Calculated properties

Within PBEsol, SnSi2 in Imm2 (remark: doubtful: it includes the strain energy of another functional's geometry) is found to have a formation energy of 0.12 eV per atom.

Ba2HfPbO6 in P4/mmm, No. 123 was studied in PBEsol, where its formation energy equals -2.58 eV per atom.

Within PBE, ordered Hf0.25Ti0.75S2 in I-42m, No. 121 is found to have a formation energy of -1.08 eV per atom.

Sc2AgSnN4 in P-6m2, No. 187 was studied in LDA (remark: doubtful: it includes the strain energy of another functional's geometry), where its formation energy equals -0.80 eV per atom.

Within PBE, HfWN2 in P-6m2 (remark: doubtful: it includes the strain energy of another functional's geometry) is found to have a formation energy of -0.77 eV per atom.

Within PBEsol, Cd2ZnSeTe2 in P3m1, No. 156 is found to have a formation energy of -0.42 eV per atom.

Within r2SCAN, BaCaSn2O6 in Pm, No. 6 (remark: doubtful: it includes the strain energy of another functional's geometry) is found to have a formation energy of -2.40 eV per atom.

AlB5N6 in P31m, No. 157 was studied in WC (remark: doubtful: it includes the strain energy of another functional's geometry), where its formation energy equals -1.46 eV per atom.